Simulation summary

Within PET-OMat-S (machine-learned potential), a neutral copper interstitial defect in GaB₂As₃ in P3m1, trigonal (24-atom simulation cell, with respect to the elemental phases) is found to have a ΔE_f of 2.39 eV.
Within DFT-PBEsol, a neutral oxygen interstitial defect in FeNi in R3̄m, rhombohedral (supercell of 32 atoms) (remark: doubtful) is found to have a net spin magnetization integrated over the cell of 48.36 μ_B and a largest local magnetic moment (spin contribution) of 2.496 μ_B.
Within DFT-PBEsol, D03 TaW₃ is found to have a cell volume per atom of 16.1 Å^3/atom.
Within DFT-PBE, hexagonal TaSi₂(0001) surface (4.4 Å thin film) is found to have a work function Φ of 4.35 eV. Measurements on TaSi2 (P6222) find a work function of 4.71 eV (298 K).
Within DFT-PBE, rock-salt HfN(001) surface in Fm3̄m, cubic (13.5 Å thin film) is found to have a work function Φ of 1.93 eV. When HfN (Fm-3m) is measured, the work function is 3.7 eV.
Sc2In4O9 in Cm was studied in DFT-PBEsol, where its ΔH_f equals -2.22 eV atom⁻¹.
The (11-20) surface of MgGeN2 in P3m1 (6.4 Å film) was studied in DFT-PBEsol, where its electron affinity χ equals 3.97 eV.
An antimony-on-nitrogen substitution (next to 5 Sc) in ordered Sc₀.₇₅Ga₀.₂₅N in Pm, monoclinic (substitution level 1/16) was studied in DFT-PBE, where its unit cell dimension a equals 5.271 Å, its b equals 3.529 Å, its c equals 6.188 Å, its average distance from the dopant site to its 5 nearest neighbors equals 2.806 Å and its per-atom volume change ΔV/V_0 equals 9.912 %.
Tungsten at a substitutional site in Cu (substitution level 1/27) was studied in PW91, where its average DOS within approximately ±0.4 eV of the Fermi level equals 0.469 states/eV per atom.
Sc6InGaN8 in Immm was studied in hybrid DFT (HSE06), where its calculated E_gap equals 1.68 eV.
A sheet of In2AlGaSe2Te2 in Pm (2 layers) was studied in PBE+D3(BJ) (remark: doubtful), where its IP equals 5.69 eV.
Within DFT-PBEsol, SrPtIn₂ in Cmcm, orthorhombic is found to have an average DOS within approximately ±0.2 eV of the Fermi level of 0.432 states/eV per atom.